Simulation summary

[DSH+SOC] BiZnO₃ (space group P-1, No. 2): calculated highest occupied to lowest unoccupied eigenvalue gap = 2.587 eV
[B3LYP] wurtzite-stannite CZTS, point defect Cl_S (site 3 of 3), 1 in 16: calculated highest occupied to lowest unoccupied eigenvalue gap = 0.932 eV, total spin magnetic moment of the cell = 1 Bohr magnetons, highest spin moment of any atom = 0.180 Bohr magnetons
[r2SCAN meta-GGA] roquesite (copper indium sulfide), point defect Hf_Cu, 1 in 8: calculated highest occupied to lowest unoccupied eigenvalue gap = 0.000 eV
[PBEsol+D3(BJ)] SnSiGe2 (space group Pmm2), Sb substituting for Ge (site 3 of 6), 1 in 16: calculated highest occupied to lowest unoccupied eigenvalue gap = 0.000 eV
[HSE06 hybrid DFT] spinel ZnGa2O4 (space group Fd-3m), Ir substituting for Zn, 1 in 4: calculated highest occupied to lowest unoccupied eigenvalue gap = 1.771 eV, total spin magnetic moment of the cell = 3 Bohr magnetons, highest spin moment of any atom = 2.273 Bohr magnetons
[r2SCAN meta-GGA] ordered HfS₀.₇₅Se₁.₂₅ (space group Pm, No. 6), point defect Bi_Se (site 2 of 5), 1 in 10: calculated highest occupied to lowest unoccupied eigenvalue gap = 0.000 eV
[GW (G0W0 from r2SCAN)] Ti₃Zn₂O₈ (space group C2/m, No. 12), point defect Sb_Zn, 1 in 4: calculated highest occupied to lowest unoccupied eigenvalue gap = 1.273 eV
[DD-RSH-CAM] Li2BaNb2O7 (space group I4/mmm), neutral Li-on-Nb antisite, 24-atom cell (remark: doubtful): calculated highest occupied to lowest unoccupied eigenvalue gap = 0.000 eV, total spin magnetic moment of the cell = 4 Bohr magnetons, highest spin moment of any atom = 0.903 Bohr magnetons
[GAM] Si₃Ge₂Sn (space group Pm, No. 6), point defect Pb_Si (site 5 of 6), 1 in 12: calculated highest occupied to lowest unoccupied eigenvalue gap = 0.067 eV
[PBE0-1/3] AgNCO (space group P2₁/m, No. 11), point defect As_C, 1 in 8: calculated highest occupied to lowest unoccupied eigenvalue gap = 2.908 eV, total spin magnetic moment of the cell = 1 Bohr magnetons, highest spin moment of any atom = 0.439 Bohr magnetons
[HSE06 hybrid DFT] TaGa₂SbO₈ (space group Cmmm, No. 65), point defect Vac_Ga×, 24-atom cell: calculated highest occupied to lowest unoccupied eigenvalue gap = 1.853 eV, total spin magnetic moment of the cell = 3 Bohr magnetons, highest spin moment of any atom = 0.838 Bohr magnetons
[HSE06 hybrid DFT] ordered Cd₀.₈₇₅Zn₀.₁₂₅S (space group Amm2, No. 38), point defect P_S (site 1 of 6), 1 in 16: calculated highest occupied to lowest unoccupied eigenvalue gap = 0.000 eV
[GFN1-xTB (tight binding)] Ge3Si (space group P3), Sb substituting for Si (site 1 of 3), 16.7% Sb: calculated highest occupied to lowest unoccupied eigenvalue gap = 0.000 eV
[r2SCAN meta-GGA] ZnHg₃SeTe₃ (space group R3m, No. 160), point defect P_Te (next to 4 Hg), 1 in 12: calculated highest occupied to lowest unoccupied eigenvalue gap = 0.000 eV
[WC] NaKRb₄Sb₂ (space group P-6m2, No. 187), point defect As_Sb (next to 3 K and 8 Rb), 1 in 8: calculated highest occupied to lowest unoccupied eigenvalue gap = 0.128 eV
[rVV10] VMoTe₄ (space group P-3m1, No. 164) (remark: doubtful: the moment doesn't fit the electron count, so bands are partly filled on this k-mesh): calculated highest occupied to lowest unoccupied eigenvalue gap = 0.000 eV
[r2SCAN meta-GGA] HgCdRbCsSb₂ (space group P3m1, No. 156), point defect Hᵢ×, 24-atom cell: calculated highest occupied to lowest unoccupied eigenvalue gap = 0.000 eV
[DFT-LDA] SnCdAg₂S₃Se (space group Cm, No. 8), point defect Mg_Ag, 1 in 8: calculated highest occupied to lowest unoccupied eigenvalue gap = 0.000 eV
[HSE06 hybrid DFT] VHfF₆ (space group Fm-3m, No. 225), point defect Cr_V, 1 in 4: calculated highest occupied to lowest unoccupied eigenvalue gap = 3.422 eV, total spin magnetic moment of the cell = 13 Bohr magnetons, highest spin moment of any atom = 3.720 Bohr magnetons
[r2SCAN meta-GGA] In5AlSb6 (space group P3m1), As substituting for Sb (site 4 of 6), 1 in 18: calculated highest occupied to lowest unoccupied eigenvalue gap = 0.174 eV
[HSE06 hybrid DFT] SnTi₄Te₈ (space group R-3m, No. 166): calculated highest occupied to lowest unoccupied eigenvalue gap = 0.000 eV
[DFT (PBEsol)] AlGa₂NP₂ (space group Cm, No. 8), point defect Vac_Ga× (site 1 of 4), 36-atom cell: calculated highest occupied to lowest unoccupied eigenvalue gap = 0.000 eV
[DFT (PBEsol)] SrMnBi2 (space group C2), neutral Mn vacancy (site 2 of 2), 32-atom cell (remark: doubtful: the moment doesn't fit the electron count, so bands are partly filled on this k-mesh): calculated highest occupied to lowest unoccupied eigenvalue gap = 0.000 eV
[HSE06 hybrid DFT] alpha-vanadium pentoxide (space group Pmmn, No. 59), point defect As_O (1-fold site), 1 in 20: calculated highest occupied to lowest unoccupied eigenvalue gap = 0.000 eV, total spin magnetic moment of the cell = 5 Bohr magnetons, highest spin moment of any atom = 1.150 Bohr magnetons